Computed values

At the HSE06+D3 level, beta-indium monoselenide shows a volume of 30.3 Å³ per atom.